B3LYP-D4/C-PCM run on sixth transition state in the aqueous cleavage of the Si-N bond of Si(NH2)3-NHSiH3 (a cluster model of silicon nitride) by two HF, 3 further explicit waters, etchant at 1 mol/L, its parts already together, associative path; at this point: Si-N breaks finished: Si-N bond distance (bond to the leaving group) = 2.606 Å, magnitude of the imaginary wavenumber = 74 cm^-1
B3LYP-D4/C-PCM run on second transition state in the aqueous cleavage of the Si-N bond of Si(NH2)2-NH in the ring Si(NH2)2NH(SiH2NH) (a cluster model of silicon nitride) by HF, 3 further explicit waters, etchant at 1 mol/L, associative path; at this point: H transfer finished: Si-N bond distance (bond to the leaving group) = 1.967 Å, magnitude of the imaginary wavenumber = 1040 cm^-1